Computed values

When the reaction O-Fe(C5H5)* + H2O → O-Fe(OH)* + CpH (co-reactant's ligand exchange; following O-H* + FeCp2 → O-Fe(C5H5)* + CpH; the grafted Fe is bonded to one O and one OH of the surface) on α-cristobalite SiO2(101) with 4.9 single silanols per nm² (1.63 nm² cell) is calculated with r2SCAN+rVV10, the ZPE correction to the activation barrier, measured from an intermediate is -0.12 eV, the zero-point vibrational energy (ZPVE) correction to the TS energy, relative to the separated reactants is -0.03 eV, the zero-point vibrational energy (ZPVE) correction to the adsorption energy of the reactant before it reacts is 0.12 eV and the zero-point vibrational energy (ZPVE) correction to the reaction energy between separated reactants and separated products is 0.02 eV.